Calculated properties

[r²SCAN] Zr2GaN (P63/mmc, No. 194): formation enthalpy = -1.27 eV/atom
[r²SCAN] Ga2V3O8 (Cmce, No. 64): formation enthalpy = -2.41 eV/atom
[r²SCAN] ZrMnNi (Amm2, No. 38): formation enthalpy = -0.30 eV/atom
[r2SCAN+rVV10] La7Ir5 (C2/m, No. 12): formation enthalpy = -0.67 eV/atom
[r²SCAN] HfAg (Cmcm): formation enthalpy = 0.10 eV/atom
[r²SCAN] Ca2Rh12Si7 (P-6): formation enthalpy = -0.92 eV/atom
[r2SCAN+rVV10] BaZnBi2 (I4/mmm): formation enthalpy = -0.62 eV/atom
[HSE06+D3] GeSb2S4 (R-3m, No. 166): formation enthalpy = -0.22 eV/atom
[vdW-DF3-opt2] aluminium monoselenide (R-3m, No. 166): formation enthalpy = -0.72 eV/atom
[r²SCAN] Sc6Rh7Al16 (Fm-3m, No. 225): formation enthalpy = -0.90 eV/atom
[r2SCAN+rVV10] YTa3N6 (P21/m): formation enthalpy = -1.45 eV/atom
[PBEsol] CuSn2 (Fm-3m, No. 225): formation enthalpy = 0.01 eV/atom
[r²SCAN] ThFeAl4 (Cmcm, No. 63): formation enthalpy = -0.32 eV/atom
[r²SCAN] Sc4SiN3 (P63/mmc, No. 194): formation enthalpy = -1.78 eV/atom
[r²SCAN] CoTh3Te2 (Cmcm, No. 63): formation enthalpy = -0.76 eV/atom
[r²SCAN] Li2ZnF4 (C2/m, No. 12): formation enthalpy = -2.90 eV/atom